Calculations on orthorhombic Ca2MnO3 (calcium manganese oxide) in Immm (uniaxial [010] strain of +2.4%) with DFT-LDA yield an electron effective mass of 1.54 m_e.
With DFT-LDA, we obtain for orthorhombic Pb3CdTe4 (lead cadmium telluride) in Amm2 an electron effective mass of 0.37 m_e.